| crystal | system | functional | remark | log10 of the site-normalized net reaction rate in s⁻¹ at 150 °C, with competing channels neglected | log10 of the site-normalized net reaction rate in s⁻¹ at 250 °C, with competing channels neglected | log10 of the site-normalized net reaction rate in s⁻¹ at 350 °C, with competing channels neglected | log10 of the site-normalized net reaction rate in s⁻¹ at 450 °C, with competing channels neglected |
|---|---|---|---|---|---|---|---|
| amorphous SiO2 with 4.1×10¹⁴ OH/cm² | reaction O-H* + Mo(cht)(CO)3 → O-Mo(CO)3(cht·H)* (Mo(cht)(CO)3 = tricarbonyl(cycloheptatriene)molybdenum), 1.45 nm² slab cell, gas phase at 10 Pa | transition-state theory on optB88-vdW//r2SCAN+rVV10 | r2SCAN+rVV10 missed its lab check on sticking probabilities; a lower path may exist; one patch of a glass that a learned potential made; the product can fall back, so it assumes a further step that takes 1 s; the slab has a lower form | 0.0 | -2.3 | -4.2 | -5.6 |